L10 AuCu (P4/mmm), +2% uniaxial strain along [110], other dimensions held by HSE06 => density of states within about 0.2 eV of the Fermi level 0.233 states/eV per atom, mean Fermi velocity 11.23 10⁵ m/s, energy relative to the unstrained cell 3.740 meV/atom, uniaxial stress, positive in tension 3.900 GPa
rhombohedral Ag₂Cu₃Ge (R-3m, no. 166) by SG4 => density of states within about 0.2 eV of the Fermi level 0.313 states/eV per atom
rhombohedral VMoC₂ (R3m, no. 160), on the lattice of TiMoC2 by BLYP => density of states within about 0.2 eV of the Fermi level 0.604 states/eV per atom, mean Fermi velocity 3.088 10⁵ m/s
hexagonal HfBe₂ (P6/mmm, no. 191) by LDA (VWN) => density of states within about 0.2 eV of the Fermi level 0.558 states/eV per atom, mean Fermi velocity 4.760 10⁵ m/s
rhombohedral Pt₂Au₃ (R-3m, no. 166), +2% biaxial strain in the (0001) plane, other dimensions held by optB86b-vdW => density of states within about 0.2 eV of the Fermi level 0.497 states/eV per atom
tetragonal ordered ZnIn₀.₅Ga₀.₅ (P4/mmm, no. 123) by LDA => density of states within about 0.2 eV of the Fermi level 0.343 states/eV per atom
LaInSb2Te6 (Imm2) by HSE06 (remark: doubtful) => density of states within about 0.2 eV of the Fermi level 0.307 states/eV per atom
tetragonal HfAgPtZn (I-4m2, no. 119) by LDA => density of states within about 0.2 eV of the Fermi level 0.523 states/eV per atom, mean Fermi velocity 5.091 10⁵ m/s
tetragonal Sr₂CuO₂F₂ (I4/mmm, no. 139) by PBEsol => density of states within about 0.2 eV of the Fermi level 0.103 states/eV per atom
trigonal ordered GeS₁.₅Te₀.₅ (P3m1, no. 156) by r2SCAN+rVV10 => density of states within about 0.2 eV of the Fermi level 0.344 states/eV per atom
hexagonal titanium arsenide (P-6m2, no. 187) by r2SCAN => density of states within about 0.2 eV of the Fermi level 0.312 states/eV per atom, mean Fermi velocity 3.545 10⁵ m/s, spin polarisation near the Fermi level 15.67 %, largest spin moment on one atom 0.700 μB
hexagonal lithium monoboride (P6₃/mmc, no. 194), on the lattice of IrB by SOGGA => density of states within about 0.2 eV of the Fermi level 0.418 states/eV per atom, mean Fermi velocity 5.715 10⁵ m/s
monoclinic Al₄Se₃S₂ (C2/m, no. 12) by PBEsol => density of states within about 0.2 eV of the Fermi level 0.218 states/eV per atom, shear modulus (Hill average) 37.84 GPa, Young's modulus (Hill average) 94.85 GPa, Poisson's ratio (Hill average) 0.253, longitudinal speed of sound in a polycrystal 5.410 km/s, transverse speed of sound in a polycrystal 3.109 km/s
orthorhombic TaMoAu₂ (Cmmm, no. 65), on the lattice of TaMoIr2 by AM05 => density of states within about 0.2 eV of the Fermi level 0.916 states/eV per atom, mean Fermi velocity 3.637 10⁵ m/s
TiTa2Mo (Fm-3m) by r2SCAN => density of states within about 0.2 eV of the Fermi level 1.433 states/eV per atom, mean Fermi velocity 4.546 10⁵ m/s, Drude plasma energy (mean over directions) 7.529 eV, resistivity times mean free path, ρλ (mean over directions) 4.533 10⁻¹⁶ Ω m²
Au2In2SnSb (R3m) by AM05 => density of states within about 0.2 eV of the Fermi level 0.343 states/eV per atom
tetragonal Mo₂IrSi₃ (P4/mmm, no. 123) by HSEsol => density of states within about 0.2 eV of the Fermi level 0.511 states/eV per atom
tetragonal VAu (P4/nmm, no. 129), at 16 GPa by HSE12s => density of states within about 0.2 eV of the Fermi level 0.542 states/eV per atom, spin polarisation near the Fermi level -33.96 %, largest spin moment on one atom 1.419 μB
Pd3Pt (I4/mmm) by WC => density of states within about 0.2 eV of the Fermi level 2.082 states/eV per atom, mean Fermi velocity 2.611 10⁵ m/s
tetragonal HfPd₆Cd (P4/mmm, no. 123) by r2SCAN => density of states within about 0.2 eV of the Fermi level 0.652 states/eV per atom
BaIn2 (Imma) by r2SCAN => density of states within about 0.2 eV of the Fermi level 0.191 states/eV per atom
delafossite PdCoO₂ by MS2 => density of states within about 0.2 eV of the Fermi level 0.113 states/eV per atom
δ-titanium nitride, +2% biaxial strain in the (111) plane, other dimensions held by PBEsol => density of states within about 0.2 eV of the Fermi level 0.428 states/eV per atom, mean Fermi velocity 6.913 10⁵ m/s, energy relative to the unstrained cell 15.39 meV/atom, mean in-plane stress, positive in tension 13.05 GPa
monoclinic LaAg₃Si (Cm, no. 8), on the lattice of LaAg3Ga by LDA => density of states within about 0.2 eV of the Fermi level 0.438 states/eV per atom